First-principles data

mBJ predicts that ordered InSb$_{0.25}$As$_{0.25}$P$_{0.5}$ [No. 111] has an electron effective mass of 0.05 m_e.